DFT results

Crystal & Space group & Case & Method & Remark & Result \\
\hline
Al1 Au1 O2 & R-3m, rhombohedral & started as C2/m & MACE-MPA-0 (machine-learned potential) & - & relative energy vs. the R-3m polymorph 0.00 meV per atom \\
N3 Ru2 Ta4 & C2/m, monoclinic & +1.5% biaxial strain in the (001) plane & PBEsol & - & mean density of states in a window of roughly ±0.2 eV centred on E_F 0.567 states/eV per atom; ΔE vs. the undeformed cell 6.657 meV per atom; mean in-plane stress σ_∥ (positive = tensile) 5.981 GPa \\
Au2 S6 Te1 V3 & P-62m, hexagonal & - & rSCAN & doubtful: it includes the strain energy of another functional's geometry & formation energy -0.78 eV per atom \\
Ni4 Pt2 Si3 & Amm2, orthorhombic & - & PBE & - & lattice parameter along the a axis 3.319 Å; lattice constant b 11.06 Å; unit-cell edge length c 6.258 Å; D_calc 10.25 g/cc; average nearest-neighbour interatomic distance 2.340 Å; shortest Pt nearest-neighbour distance 2.352 Å \\